polar orthorhombic (Pca21) HfO2 with Y on 12.5% of the cation sites and compensating vacancies on 3.12% of the O sites, with the dopants filling adjacent cation planes in turn, normal to the polar phase's b axis (relaxed lattice, Hf28Y4O62 simulation cell) was studied in r2SCAN+rVV10, where its average effective coordination number of Y equals 6.5, its mean bond length around Y equals 2.269 angstrom, its average effective coordination number of Hf equals 6.6, its mean bond length around Hf equals 2.127 angstrom, its average effective coordination number of O equals 3.4 and its mean bond length around O equals 2.138 angstrom.
polar orthorhombic (Pca21) HfO2 with Y on 6.25% of the cation sites and compensating vacancies on 1.56% of the O sites (clamped to the polar phase's (111) plane at +3% biaxial strain, in its own lowest orientation, one quasi-random Hf30Y2O63 cell) was studied in r2SCAN+rVV10, where its average effective coordination number of Y equals 6.4, its mean bond length around Y equals 2.279 angstrom, its average effective coordination number of Hf equals 6.4, its mean bond length around Hf equals 2.136 angstrom, its average effective coordination number of O equals 3.3 and its mean bond length around O equals 2.143 angstrom.